Calculated properties

formula	symmetry	system	method	displacement d_max of the most displaced host atom [Å]
In₃BN₄	P-43m, no. 215	neutral hydrogen interstitial defect, 64-atom simulation cell	r2SCAN	0.821
CaCuAl	I4/mmm	neutral Cu interstitial, 30-atom cell	r2SCAN	0.216
Sn₂S₃Te	P1, no. 1	neutral oxygen interstitial defect, 24-atom simulation cell	r2SCAN+D3(BJ)	0.574
CeMnSi	P4/nmm, no. 129	neutral hydrogen interstitial defect, 24-atom simulation cell	PBEsol	0.073
VAu	P4/nmm	neutral C interstitial, 32-atom cell	r2SCAN	0.242
CaScSe2	P4/nmm	neutral C interstitial, 32-atom cell	r2SCAN	0.790
HfPtS₂Se₂	P3m1, no. 156	neutral lithium interstitial defect, 24-atom simulation cell	r2SCAN+D3(BJ)	0.129
In₂Al₂P₃As	Fmm2, no. 42	neutral indium self-interstitial, 32-atom simulation cell	r2SCAN	0.245